First-principles data

- K2MnNp2Se6 (C2/m): r²SCAN+rVV10 electron effective mass along the b axis 15 m_0, effective mass of electrons along the crystallographic a axis 24 m_0